Simulation summary

- W on In's site near the interface of amorphous HfO2 on amorphous In3GaZn2O8, 0.7 Å into the amorphous In3GaZn2O8 from interface 2, at a site bonded to 6 O: TASK (remark: one site in one model; one charge is only metastable; includes a wider rearrangement of the stack; not converged with the cell's size) transition level above valence band of amorphous In3GaZn2O8 (+3/+2) 3.29 eV